Simulation summary

crystal & system & theory & remark & result \\
\hline
bare (001) surface of C54-TiSi2 & surface Ti atom (bonded to 8 Si, and to O of the adsorbate; level with the adsorbate-free surface's top heavy atom; one of 2 alike) beside intact adsorbed EtCOOH, adsorbed at a surface density of 0.64 × 10¹⁴ per cm² & PBEsol ΔSCF on r2SCAN+rVV10 geometries & its lab check passed, but had no case like this; the thin slab distorts; the surface is metastable, as it has a lower form; a bond of the surface opens & core-level Ti 2p3/2 binding-energy shift (relative to the substrate's own line) 0.52 eV \\
bare TiN(100) & surface Ti atom (bonded to 5 N, and to C of the adsorbate; 0.1 Å above the adsorbate-free surface's top heavy atom) beside intact adsorbed Mo(CO)6, coverage 0.86 per nm² & r2SCAN ΔSCF on r2SCAN+rVV10 geometries & its lab check passed, but had no case like this & core-level Ti 2p3/2 binding-energy shift (relative to the substrate's own line) -0.04 eV; initial-state part of the Ti 2p3/2 shift (relative to the substrate's own line) -0.06 eV; final-state (screening) part of the Ti 2p3/2 shift (relative to the substrate's own line) 0.02 eV \\
OH-terminated anatase TiO2(001) (4.7 terminal OH nm⁻²) & surface Ti atom (bonded to 6 O; 1.4 Å below the adsorbate-free surface's top heavy atom) beside the adsorbed product of the step O-Ti(OiPr)3* + H2O → O-Ti(OH)(OiPr)2* + iPrOH (earlier: Ti(OiPr)4 binds at O-H and loses OiPr as iPrOH), adsorbed at a surface density of 0.78 × 10¹⁴ per cm² & r2SCAN ΔSCF on r2SCAN+rVV10 geometries & its lab check passed, but had no case like this; the real surface's full reconstruction is left out; the product may have lower forms; less sure for a transition metal in a compound & core-level Ti 2p3/2 binding-energy shift (relative to the substrate's own line) -0.32 eV; initial-state part of the Ti 2p3/2 shift (relative to the substrate's own line) -0.53 eV; final-state (screening) part of the Ti 2p3/2 shift (relative to the substrate's own line) 0.21 eV \\